First-principles data

crystal  space group  case  theory  remark  result
a-InGaZnO<sub>4</sub>  -  Ga atom (bonded to 4 O; 3.72 Å from the defect) at interstitial H (charge -1; as a hydroxyl; nearest metals Ga at 2.6 Å, Zn at 2.6 Å, Zn at 2.7 Å, In at 3.0 Å and Ga at 3.2 Å)  HSE06 on r2SCAN geometries  such values missed their lab check; a learned potential made the glass; it may ionize in a larger cell; metals trap two of the electrons, and in HSE06 such forms are almost never as stable as charge +1; includes a lasting rearrangement of the glass  NQCC C_Q for Ga-71 23.6 MHz
α-cristobalite SiO<sub>2</sub>(101) slab with single (Q3) silanols at a coverage of 4.9 nm⁻²  -  surface O atom (bonded to Si, and to Hf of the adsorbate; 0.3 Å below the adsorbate-free surface's top heavy atom) beside the adsorbed product of the step O-HfCl3* + glycol → O-HfCl2(OCH2CH2OH)* + HCl (earlier: HfCl4 binds at O-H and loses Cl as HCl), θ = 0.61 nm⁻²  HSE06 ΔSCF on r2SCAN+rVV10 geometries  its lab check passed, but had no case like this; the product may have lower forms  O 1s binding energy (referenced to the vacuum level of the adsorbate-free surface, calibrated to one measured line) 537.04 eV; O 1s binding energy shift relative to the substrate peak -0.92 eV
gas-phase dissociative ionization e⁻ + Hf(tBu)(OMe)3 → Hf(OMe)3 + tBu⁺ + 2 e⁻  -  -  ωB97M-V//ωB97X-D3(BJ)  not checked against measurements  thermodynamic threshold energy at 0 K 9.56 eV
gaseous IrOF4  -  name: tetrafluorooxoiridium  ωB97M-V//ωB97X-D3(BJ)  not checked against measurements; spin-contaminated  vertical electron affinity (VEA) 3.98 eV
isolated neutral Cl–Pt atom pair  -  lowest electronic state found, positive when Pt carries the partial positive charge  scalar-relativistic r2SCAN  -  electric dipole moment at an internuclear distance of 0.3 Å 1.03 D; electric dipole moment at an internuclear distance of 0.35 Å 1.94 D; electric dipole moment at an internuclear distance of 0.4 Å 2.48 D; electric dipole moment at an internuclear distance of 0.45 Å 2.69 D; electric dipole moment at an internuclear distance of 0.5 Å 2.48 D; electric dipole moment at an internuclear distance of 0.6 Å 1.47 D
cubic AlPt  No. 198  off-stoichiometric, +0.2 at.% Pt  r2SCAN + dilute-defect thermodynamics  this method missed its lab check on diffusion in compounds; a lower path may exist  effective diffusion activation energy at 300 °C, divacancy mechanism, including formation and migration terms 4.11 eV
amorphous Al2O3 with 7.2 OH per nm²  -  reaction O-[C4H12NSi]* + Mo(NMe2)4 → O-Mo(NMe2)3* + [C4H12NSi]NMe2 (Mo(NMe2)4 = tetrakis(dimethylamido)molybdenum) at a full inhibitor layer of bis(dimethylamino)dimethylsilane (bound by SiMe2(NMe2)2 + H* → SiC4H12N* + C2H7N; 1.8 per nm²), less one molecule per cell,, 1.11 nm² cell  rev-vdW-DF2//r2SCAN+rVV10  not checked against measurements; one patch of a glass that a learned potential made; the slab has a lower form  reaction energy from the separated reactants to the adsorbed products 0.95 eV; reaction energy from the separated reactants to the separated products 0.61 eV
interstitial H in amorphous In-Ga-O with an In/Ga atomic ratio of 1/2  -  -  HISS  a learned potential made the glass; not checked against measurements; leaves out levels buried in the valence band; some of its traps are shallow in r2SCAN, and may ionise in a larger cell  standard deviation over sites of the filled Kohn-Sham defect level (charge -1, as a hydroxyl beside two trapped electrons) 0.48 eV
Ru(0001)-(2×2) with 0.25 ML of O in hcp sites  -  surface Ru atom (bonded to 9 Ru, and to O of the adsorbate; 1.2 Å below the adsorbate-free surface's top heavy atom; one of 2 alike) beside reacted O3 (split into O (on Ru) and O2 (on Ru)), θ = 0.99 nm⁻²  r2SCAN ΔSCF on r2SCAN+rVV10 geometries  other products may be lower  Ru 3d5/2 core-level binding energy relative to E<sub>F</sub> (calibrated against one experimental peak) 279.85 eV; Ru 3d5/2 binding energy shift relative to the substrate peak -0.14 eV; initial-state contribution to the Ru 3d5/2 core-level shift relative to the substrate peak -0.10 eV; final-state contribution to the Ru 3d5/2 core-level shift relative to the substrate peak -0.04 eV
Cl on O's site in amorphous In-Ga-Zn oxide (In:Ga:Zn = 3:1:1)  -  mean over sites  r2SCAN  a learned potential made the glass; not checked against measurements; some sites trap no further electrons; some of its traps are shallow in r2SCAN, and may ionise in a larger cell  (+1/-1) charge transition level below the CBM -1.14 eV
amorphous indium gallium zinc oxide with an atomic ratio of In:Ga:Zn = 1:2:1  -  Ga atom (neighbours O at 1.84, 1.87, 2.02 and 2.08 Å; H at 1.60 Å; nearest metal Ga at 3.08 Å; 1.6 Å from the defect) at interstitial H (charge -1; as H on metal; nearest metals Ga at 1.6 Å, Ga at 2.4 Å, Ga at 2.7 Å, Ga at 2.8 Å and Zn at 3.4 Å)  LAK on r2SCAN geometries  such values missed their lab check; a learned potential made the glass; usually not the lowest form at this charge; the sign means little, as η is near 1  NQCC C_Q for Ga-71 20.0 MHz; asymmetry η<sub>Q</sub> of the quadrupole coupling tensor 0.94
gas-phase DEA reaction AsS<sub>2</sub> + e⁻ → AsS + S⁻  -  -  ωB97M-V//ωB97X-D3(BJ)  not checked against measurements  thermodynamic threshold energy at 0 K 0.39 eV